crystal & space group & system & method & remark & result \\
\hline
Ru2IrCo & P-6m2 & Ni substituting for Ir, 25% Ni & TM & doubtful & net spin moment of the cell 4.001 μB \\
ZnInGeN3 & P21 & neutral Zn vacancy, 36-atom cell & r²SCAN & - & net spin moment of the cell 2 μB; largest spin moment on one atom 0.635 μB \\
Cs2GeBr6 & Fm-3m, no. 225 & neutral antisite Br on the Ge sublattice (BrGe), 36-atom host supercell & GGA-PBEsol & - & net spin moment of the cell 1 μB; largest spin moment on one atom 0.321 μB \\
LiCoPO4 & C2/c & neutral Co-on-Li antisite, 42-atom cell & r²SCAN & - & net spin moment of the cell 20 μB; largest spin moment on one atom 2.614 μB \\
nickel(II) oxide & Fm-3m, no. 225 & Au-on-Ni substitution (AuNi), Au doping level: 3.7% & r²SCAN & not the ground state & net spin moment of the cell 51 μB; largest spin moment on one atom 1.700 μB \\
MoLi3O3F3 & R3, no. 146 & neutral Li-site vacancy (VLi) (site 2 of 3), 40-atom host supercell & r²SCAN & - & net spin moment of the cell 1 μB; largest spin moment on one atom 0.180 μB \\
Zn6S5Te & R3, no. 146 & neutral Zn-site vacancy (VZn) (site 1 of 4), 24-atom host supercell & r²SCAN & doubtful: the moment doesn't fit the electron count, so bands are partly filled on this k-mesh & net spin moment of the cell 1.745 μB; largest spin moment on one atom 0.374 μB \\
ordered Cs0.6Li0.4Br & Imm2, no. 44 & neutral Cs-site vacancy (VCs) (site 2 of 2), 30-atom host supercell & vdW-DF2 & doubtful: the moment doesn't fit the electron count, so bands are partly filled on this k-mesh & net spin moment of the cell 0.666 μB; largest spin moment on one atom 0.086 μB \\
K2ZnBr4 & P21/m & Cu substituting for Zn, 25% Cu & vdW-DF2 & - & net spin moment of the cell 1.002 μB; largest spin moment on one atom 0.418 μB \\
Ta3NiS6 & P6322 & Mn substituting for Ni, 1 in 4 & vdW-DF2 & doubtful: the result may owe much to the strain of another method's geometry & net spin moment of the cell 4.253 μB; largest spin moment on one atom 0.776 μB \\
scandium chromium hydride Sc2CrH6 & Fm-3m, no. 225 & vanadium-on-Cr substitution, 1/4 substitution & r²SCAN & - & net spin moment of the cell 1 μB \\
HgCd2S2Se & Imm2, no. 44 & As-on-Se substitution (AsSe), 1/5 substitution & r2SCAN-L & - & net spin moment of the cell 0.998 μB; largest spin moment on one atom 0.186 μB \\
ordered MoS0.5Te1.5 & P-6m2, no. 187 & neutral antisite Mo on the Te sublattice (MoTe) (site 3 of 3), 36-atom host supercell & r2SCAN+rVV10 & doubtful: the moment doesn't fit the electron count, so bands are partly filled on this k-mesh & net spin moment of the cell 1.375 μB; largest spin moment on one atom 0.907 μB \\
Na2CdSnCl6 & R3 & S substituting for Cl (site 1 of 2), 1 in 24 & r2SCAN+D3(BJ)-ATM & - & net spin moment of the cell 1 μB; largest spin moment on one atom 0.232 μB \\
zinc-blende GaP & F-43m & Se substituting for Ga, 3.7% Se & HSE12 & doubtful & net spin moment of the cell 1 μB \\
magnesium vanadium rhodium boride Mg2VRh5B2 & P4/mbm, no. 127 & Ti-on-vanadium substitution (Ti_V), 1/4 substitution & r²SCAN & doubtful & net spin moment of the cell 1.289 μB \\
HfZrV4 & F-43m & Mn substituting for Hf, 1 in 4 & r²SCAN & doubtful & net spin moment of the cell 5.09 μB \\
YC3O6H3 & R3m, no. 160 & N-on-O substitution (NO) (2-fold site), 1/12 substitution & GGA-PBEsol & - & net spin moment of the cell 1 μB; largest spin moment on one atom 0.378 μB \\
chalcopyrite MgSiAs2 & I-42d & Co substituting for Si, 1 in 10 & GGA-PBEsol & - & net spin moment of the cell 1 μB; largest spin moment on one atom 0.667 μB \\
ordered Ga0.875Al0.125Te0.375Se0.625 & P3m1, no. 156 & Cl-on-Se substitution (ClSe) (site 4 of 5), Cl doping level: 6.67% & DD-r2SCANH & doubtful & net spin moment of the cell 1 μB \\
HfAg2RbCsSe4 & P2, no. 3 & Ta-on-Hf substitution (TaHf), 1/4 substitution & r2SCAN+D3(BJ)-ATM & - & net spin moment of the cell 1 μB; largest spin moment on one atom 0.521 μB \\
uranium oxysulfide & P4/nmm, no. 129 & Cl-on-S substitution (ClS), 1/8 substitution & r²SCAN & - & net spin moment of the cell 16.95 μB; largest spin moment on one atom 2.127 μB \\
silver zinc gallium sulfide AgZn3GaS5 & P1, no. 1 & In-on-Zn substitution (InZn) (site 4 of 6), 1/12 substitution & r2SCAN+D3(BJ) & - & net spin moment of the cell 0.931 μB; largest spin moment on one atom 0.226 μB \\
Cu2CoGeS4 & I-42m & Ga substituting for Ge, 1 in 4 & r²SCAN & not the ground state; doubtful: the moment doesn't fit the electron count, so bands are partly filled on this k-mesh & net spin moment of the cell 11.78 μB; largest spin moment on one atom 2.319 μB \\